We ran PET-OMat-S (machine-learned potential) on Ir<sub>2</sub>Co<sub>2</sub>SiGe in P4/nmm, tetragonal (m/n superlattice, m = 2, n = 2) and found that its bulk modulus is 222 GPa. When Pb2Si5Ge5 in Pm (1 + 1 superlattice) is calculated with PET-OMat-S (machine-learned potential), the bulk modulus is 56 GPa. When LaRuAl<sub>3</sub> in Pm-3m, cubic is calculated with MACE-MPA-0 (machine-learned potential), the bulk modulus is 93 GPa. When MoNi<sub>3</sub>Cu<sub>2</sub>Pd<sub>2</sub> in Pmm2, orthorhombic (m/n superlattice, m = 1, n = 1) is calculated with PET-OMat-S (machine-learned potential), the bulk modulus is 175 GPa. We ran PET-OMAD-S (machine-learned potential) on MoWB in P4/mbm, tetragonal (m/n superlattice, m = 1, n = 1) and found that its bulk modulus is 294 GPa. We ran MACE-MPA-0 (machine-learned potential) on TiNi<sub>2</sub>Si<sub>2</sub> in I4/mmm, tetragonal and found that its bulk modulus is 166 GPa. When Pd<sub>4</sub>Ag<sub>2</sub>ZnHg in P4/mmm, tetragonal (m/n superlattice, m = 1, n = 1) is calculated with MACE-MPA-0 (machine-learned potential), the bulk modulus is 116 GPa. When Pt<sub>2</sub>Ag<sub>5</sub>Au<sub>5</sub> in Pmmm, orthorhombic (m/n superlattice, m = 1, n = 1) is calculated with PET-MAD-S 1.6 (machine-learned potential), the bulk modulus is 118 GPa.